We ran DFT-HSE06 on Fe2 Ga1 Ni1 (#216) (remark: doubtful: the run may have ended in a false, metastable or unconverged electronic or spin state) and found that its lowest Γ-point phonon frequency excluding acoustic modes (imaginary reported as negative) is -323.2 cm⁻¹.
We ran vdW-DF2 on Al1 Co2 Si1 (#225) and found that its lowest Γ-point phonon frequency excluding acoustic modes (imaginary reported as negative) is 208.3 cm⁻¹.